Computed values

[mBEEF] wolframite NiWO4: magnetic moment per atom = 0.3 Bohr magnetons per atom
[HISS] U-Co-Ga compound UCoGa5 [P4/mmm]: N(E) within ~0.2 eV of E_F = 0.393 states/eV per atom
[HSE06+D3] ZrTiSe2S2 [P2/m]: cell length a = 6.108 Å, cell length b = 3.598 Å, c = 6.223 Å, ρ_calc = 4.386 g/cm³, avg. NN distance r_NN = 2.492 Å, conventional unit cell angle β = 91.67 °
[LAK] W-Ir-Pt compound W2IrPt [Pmmm]: N(E) within ~0.2 eV of E_F = 0.509 states/eV per atom, avg. Fermi velocity v_F = 5.066 10⁵ m/s
[rev-vdW-DF2] tantalum telluride (TaTe2) [Pa-3]: N(E) within ~0.4 eV of E_F = 1.253 states/eV per atom, ΔE relative to P63/mmc = 388.5 meV atom⁻¹
[HSE06] scheelite GdTaO4 (remark: doubtful: it includes the strain energy of another functional's geometry): E_f = -3.3 eV atom⁻¹
[HSE06+D3] C6H16Al2Cl4N2 [P-1], +1% uniaxial strain along [010]: calculated energy gap = 7.0 eV
[r²SCAN] silver tin selenide (AgSn2Se3) [Immm], biaxial ε_∥ = -1%, (001) plane: cell length a = 4.093 Å, cell length b = 5.698 Å, c = 12.46 Å, ρ_calc = 6.655 g/cm³, avg. NN distance r_NN = 2.849 Å, shortest Sn–neighbor distance in the first coordination shell = 2.849 Å
[GFN1-xTB (tight binding)] B2NP, sheet (remark: without LO-TO splitting): maximum zone-center phonon frequency (no LO-TO splitting) = 1087 cm⁻¹
[HSEsol] strontium copper oxide (Sr2Cu2O5) [Pbam] (remark: doubtful): calculated energy gap = 0.5 eV
[HSE06] Fe2AuNi4 [Imm2]: N(E) within ~0.2 eV of E_F = 0.310 states/eV per atom, spin polarisation in the vicinity of the Fermi level = -38.57 %, largest atomic spin magnetic moment = 3.367 μ_B
[GGA-PBEsol] Gd-Cu-Al compound GdCu2Al3 [P6/mmm]: ρ_calc = 6.174 g/cm³, avg. NN distance r_NN = 2.618 Å, cell length a = 5.312 Å, c = 4.021 Å, mean distance between the gadolinium site and the 18 closest atoms = 3.243 Å